Calculated properties

| Compound | Symmetry | System | Theory | Result |
|---|---|---|---|---|
| Bi2 Sb2 Se3 Te3 | Cm | - | SevenNet-l3i5+D3(BJ) (machine-learned potential) | formation enthalpy -0.3 eV/atom |
| RbC8 | P6/mmm | (10-10) surface, 12.8 Å film | PW91 | electronic density of states near the Fermi level (within about 0.2 eV) 0.470 states/eV per atom |